According to DD-RSH-CAM, Sn on As's site in In3AlAs4 in P-43m (an ordered alloy) (remark: spin-orbit coupling matters here, and is left out; this method missed its lab check) has a (+/0) donor level above the valence band of 0.16 eV, a (+/0) donor level below the conduction band of 0.99 eV, a (0/-) acceptor level above the valence band of 0.57 eV and a (0/-) acceptor level below the conduction band of 0.59 eV. At the r2SCAN+rVV10 with spin–orbit coupling level, a vacancy of S in free-standing monolayer MoS2 (2H) under 2% biaxial compression (remark: such values missed their lab check) shows a (0/-) acceptor level above the valence band of 1.59 eV, a (0/-) acceptor level below the conduction band of 0.33 eV and a CTL (0/-1) w.r.t. vacuum of -4.44 eV. According to r2SCAN with HSE06 band edges, the P_N defect in monoclinic InAl7N8 in Cm (an ordered alloy, on the 2a site with 4 Al neighbours at a mean 1.94 Å) (remark: a charge may not be stable; the host's gap may be too narrow) has a (2+/+) double donor level above the valence band of 0.36 eV and a (2+/+) double donor level below the conduction band of 4.17 eV. According to HSE, the F_O–V_O complex in cubic scandium(III) oxide in Ia-3 (in its lowest form at each charge) (remark: its two charges lie on unlike sites or axes; not checked against measurements) has a (+/0) donor level above the valence band of 5.08 eV, a pressure coefficient of the energy separation from the VBM up to the (+1/0) level of 9 meV/GPa and a ∂(E_CBM − ε(+1/0))/∂P of -1 meV/GPa. At the r2SCAN with HSE06 band edges level, the Ag_i defect in baddeleyite-type hafnium dioxide (remark: a lower state may be missing; less sure for a partly filled d or f shell; the carriers may be the host's own; an unsure finite-size correction; the host's gap may be too narrow) shows a (3+/2+) triple donor level above the valence band of 1.21 eV and a (3+/2+) triple donor level below the conduction band of 4.48 eV. According to dielectric-dependent range-separated hybrid r2SCAN, H substitutional at the S site of freestanding single-layer 2H-WS2 (remark: such values missed their lab check) has a (+/0) donor level above the valence band of 1.02 eV, a (+/0) donor level below the conduction band of 1.91 eV, a CTL (+1/0) w.r.t. vacuum of -5.41 eV, a (0/-) acceptor level above the valence band of 2.13 eV, a (0/-) acceptor level below the conduction band of 0.80 eV and a CTL (0/-1) w.r.t. vacuum of -4.30 eV. According to r2SCAN with HSE06 band edges, the Ta_i defect in α-aluminium oxide in R-3c (remark: a lower state may be missing; spin-orbit coupling matters here, and is left out; less sure for a partly filled d or f shell; an unsure finite-size correction; the host's gap may be too narrow) has a (3+/+) transition level above the valence band of 5.36 eV and a (3+/+) transition level below the conduction band of 2.75 eV. At the r²SCAN level, the V_B defect in cubic boron monoarsenide in F-43m (in its lowest form at each charge) (remark: the spin is unsure; not checked against measurements) shows a (-/2-) double acceptor level above the valence band of 0.90 eV, a pressure coefficient of the energy separation from the VBM up to the (-1/-2) level of -1 meV/GPa and a ∂(E_CBM − ε(-1/-2))/∂P of -6 meV/GPa.